Calculated properties

## GaZnSc2, (110) surface slab, film thickness ~9 Å
DFT (PBEsol) results
a-axis length: 4.668 Å
b lattice parameter: 6.602 Å
mean distance to the closest neighbouring atom: 2.850 Å
thickness d from the bottommost to the topmost atom: 7.158 Å

## orthorhombic Cu2GeSe3, arsenic replacing selenium (next to 3 Cu and 1 Ge), 1 out of 15
r2SCAN meta-GGA results
substitution energy: 0.86 eV

## Mg3Zn2In (P4/mmm), (110) surface, 6.9 Å film
r2SCAN meta-GGA results
remark: doubtful: the cells may differ in a second way, such as a distortion that only some of them made, so their differences needn't come from the stated change
E_surf: 0.74 J m-2

## (101) Tl2Pd surface (#140), 8.7 Å thick
HSE06 hybrid DFT results
vacuum work function: 3.88 eV